formula & symmetry & system & theory & remark & result \\
\hline
Cs2Ag2ZrTe4 & C222 & - & HSE06+D3 & - & formation enthalpy -0.89 eV per atom \\
W3MoSe8 & P-6m2 & Sb on Se's site & the study of a defect (r2SCAN+rVV10, against HSE06's band edges) & - & E_f(defect) at EF = (EV + EC)/2 for the most favorable chemical potentials 0.66 eV \\
Sn5Se7(0 0 1) surface & C2/m & - & DFT-PBEsol & - & γ_surf 0.15 J m⁻² \\
CuInSeS & Cc & - & DFT-HSE06 & - & formation enthalpy -0.61 eV per atom \\
MgCd3Te4 & Amm2 & - & r2SCAN with spin-orbit coupling & - & Eg (r2SCAN+SOC) 1.33 eV \\
ScTi3O & Pm-3m & - & DFT-r2SCAN & - & formation enthalpy -1.07 eV per atom \\
Ti4NiSb2 & I4/mcm & - & DFT-r2SCAN & - & ρ 6.33 g/cm3; energy above the convex hull of competing phases 41 meV/atom; atomization energy per atom 4.59 eV per atom; total density of states (TDOS) at EF 0.51 per eV per atom \\
gallium nitride & - & interstitial Al & a hydrogen-like model (on r2SCAN's band mass) & a hydrogen-like estimate & donor level below the CBM 0.03 eV \\